Calculated properties

- MgZnSe₂ [P3m1]: PET-OMat-S+D3(BJ) (machine-learned potential) (remark: without LO-TO splitting) highest zone-center phonon frequency 297 cm-1
- Pd5CdAs [P4/mmm], neutral Cd interstitial, 28-atom cell: PBEsol density of states within about 0.4 eV of the Fermi level 0.301 states/eV per atom
- WCu(100) surface [P4/nmm], film thickness 7.9 Å: PBEsol surface energy 2.9 J/m2
- chromium vanadate-III, Hf_V, 25% Hf doping: r2SCAN lattice constant a 5.618 Å, lattice constant b 8.372 Å, lattice constant c 5.998 Å, mean distance from the doped site to its 4 nearest neighbours 1.926 Å, change in volume per atom 1.911 %
- 3R-MoSSe [R3m]: PBE+D2 (remark: doubtful: it includes the strain energy of another functional's geometry) formation energy -0.8 eV/atom
- TaNbS₂Te₂, isolated sheet: PBE (remark: doubtful) work function 5.1 eV
- TiTaSi₂(010) surface [P6̄m2], film thickness 8.7 Å: PBEsol mean distance to the nearest neighbour 2.567 Å, distance between the film's outermost nuclei 7.141 Å, shortest distance between two atoms 2.533 Å
- ZrGaH₃ [Cmcm]: LDA (remark: doubtful: the cell's symmetry or starting geometry may have kept it from a lower structure) density of states within about 0.2 eV of the Fermi level 0.230 states/eV per atom